Computed values

We ran r2SCAN on KNaAl2O4 (I-4) and found that its atomic volume is 13.3 Å^3/atom. We ran r2SCAN on ThBeAlSi₂ (No. 156) and found that its atomic volume is 19.7 Å^3/atom.